DFT results

The reaction O-H* + O-TaCl4* → (O)2TaCl3* + HCl (later ligand exchange; following O-H* + TaCl5 → O-TaCl4* + HCl; the grafted Ta is bonded to one O of the surface; one surface proton has also moved) on non-crystalline Ta2O5 with 4.7 surface OH per nm² (1.27 nm² supercell) was studied in transition-state theory on r2SCAN+rVV10 (remark: this method missed its lab check on barriers; may be largely strain; one patch of a glass that a learned potential made), where its log10 of the rate constant of crossing the barrier in s⁻¹ (100 °C) equals 4.9, its log10 of the rate constant of crossing the barrier in s⁻¹ (200 °C) equals 6.4, its log10 of the rate constant of crossing the barrier in s⁻¹ (300 °C) equals 7.4 and its log10 of the rate constant of crossing the barrier in s⁻¹ (400 °C) equals 8.2. Within r²SCAN, an In atom (bonded to 5 O; to 6 O without the defect; 2.55 Å from the defect) at an O vacancy (charge +2; the missing O was bonded to 1 In and 3 Zn; nearest metals Zn at 2.1 Å, Zn at 2.1 Å, In at 2.5 Å, Zn at 2.8 Å and In at 3.3 Å) in amorphous ternary oxide containing indium and zinc in a mole ratio of 1 to 3 (remark: not checked against measurements; a learned potential made the glass; without the cell's charged background, about 0.2 eV higher per unit of positive charge; with the core hole its sign may differ) is found to have an initial-state In 1s binding-energy shift (relative to its element's mean in the defect-free film) of 0.57 eV and an initial-state In 1s binding-energy shift (relative to the same atom without the defect) of 0.36 eV. As on Al's site in α-Al2O3 (space group R-3c) (net spin 1 μB at charge +1 and 0 μB at charge 0) was studied in r²SCAN (remark: one charge is never the lowest (negative U); such values missed their lab check), where its relaxation energy (charge +1, from the geometry of charge 0) equals 1.32 eV, its Huang Rhys factor (charge +1, from the geometry of charge 0) equals 18, its effective phonon energy (charge +1, along the +1/0 configuration coordinate) equals 63 meV, its relaxation energy (charge 0, from the geometry of charge +1) equals 1.52 eV, its Huang Rhys factor (charge 0, from the geometry of charge +1) equals 21 and its effective phonon energy (charge 0, along the +1/0 configuration coordinate) equals 65 meV. An O atom (bonded to 1 Ga and 3 Zn; 3.36 Å from the defect) at an O vacancy (charge 0; the missing O was bonded to 1 In, 1 Ga and 1 Zn; nearest metals Ga at 1.6 Å, In at 1.6 Å, Zn at 2.0 Å, In at 3.3 Å and Zn at 3.4 Å) in amorphous In-Ga-Zn oxide (In:Ga:Zn = 2:1:2) was studied in r²SCAN (remark: such values missed their lab check; a learned potential made the glass), where its quadrupole coupling C_Q of ¹⁷O equals 3.13 MHz and its field-gradient asymmetry η equals 0.57. An O atom (bonded to 3 Ga; 3.39 Å from the defect) at an O vacancy holding one H (charge +1; as H on metal; the missing O was bonded to 3 Ga; nearest metals Ga at 1.8 Å, Ga at 1.9 Å, Ga at 2.9 Å, Ga at 3.5 Å and Zn at 3.5 Å) in amorphous ternary oxide containing gallium and zinc in a mole ratio of 2 to 1 was studied in r²SCAN (remark: not checked against measurements; a learned potential made the glass; without the cell's charged background, about 0.2 eV higher per unit of positive charge; with the core hole its sign may differ), where its initial-state O 1s binding-energy shift (relative to its element's mean in the defect-free film) equals -0.44 eV and its initial-state O 1s binding-energy shift (relative to the same atom without the defect) equals 0.07 eV. Ca single atom + V_Se(top) + V_Se(bottom), nearest pair, in free-standing 1T-HfSe2 monolayer was studied in r2SCAN+rVV10 (remark: this method missed its lab check; may not be converged; the empty opening is metastable), where its energy relative to the free atom (at the transition state for passing through) equals -1.50 eV, its energy relative to bulk Ca (at the transition state for passing through) equals 0.74 eV and its energy relative to an adatom on the pristine sheet (at the transition state for passing through) equals 1.96 eV. Within HSE06 on r2SCAN geometries, an O atom (bonded to 3 In and 1 Ga; 3.61 Å from the defect) at interstitial H (charge +1; as a hydroxyl; nearest metals In at 2.5 Å, In at 2.6 Å, In at 2.8 Å, Ga at 2.8 Å and In at 3.1 Å) in amorphous In-Ga oxide (In:Ga = 2:1) (remark: such values missed their lab check; a learned potential made the glass; the sign means little, as η is near 1) is found to have a quadrupole coupling C_Q of ¹⁷O of -2.49 MHz. the reaction SiH3N(CH3)2* → N(CH3)2* + SiH3* on Si-terminated NiSi2(111) precovered with 5.2 CH2CHCH2 per nm² (1.15 nm² cell) was studied in RPBE//rev-vdW-DF2 (remark: the surface itself rearranges; the layer has a lower arrangement that the search missed; the barrier may be too high, as the path starts above the reactants' lowest state; the search may have missed a lower arrangement of the layer; the path may rise further; only an estimate, as no saddle converged; the reactant is unbound in this method, so this means little), where its activation barrier from the adsorbed reactant equals 3.56 eV. Within LAK ΔSCF on r2SCAN geometries, a C atom (bonded to 1 Si at 1.99 Å and 5 Ti at 2.01 to 2.10 Å; bonded to the added Si; 2.0 Å into the electrode from the electrode's outer plane) at Si on Ti's site (in the electrode's outer plane) in a stack of Ti3AlC–monoclinic HfO2–Ti3AlC junction with all three layers (001)-oriented (remark: atoms' shifts narrowly missed their lab check; one small model of the interface; atoms move off their sites; the stack's own moments are left out) is found to have a core-level C 1s binding-energy shift (relative to the same atom without the defect) of 0.37 eV. The reaction In(CF3COO)* + 2 F* → In vacancy + InF2(CF3COO)(g) at a top In atom (originally bonded to 6 F) on InF3(01-12) surface (1.17 nm² supercell) was studied in RPBE//r2SCAN+rVV10 (remark: not checked against measurements), where its desorption energy of the etch product equals 3.27 eV. Within r²SCAN, the recoil ejection of MgF4 from the surface of initially bare MgO(100) surface with O replaced by 2 F (8.5 per nm²) (kick along the outward normal to the group MgF4 as a whole with ligands that it shared with its neighbours, which has 1 Mg-O and 6 F-Mg bonds to the surface and whose Mg is outermost, 1.41 nm² cell at 0 K) is found to have a mean Bader charge of the O bonded to it (before the kick) of -1.65 e. A C atom (bonded to 3 H and Si; C-Si 1.87 Å) of intact adsorbed SiMe3(NMe2) on bare Si(111), with adatoms and rest atoms (2×2) (coverage 0.65 per nm²) was studied in r2SCAN ΔSCF on r2SCAN+rVV10 geometries (remark: its lab check passed, but had no case like this; the real surface's full reconstruction is left out), where its core-level C 1s binding energy (from the vacuum level of the adsorbate-free surface, calibrated to one measured line) equals 290.59 eV.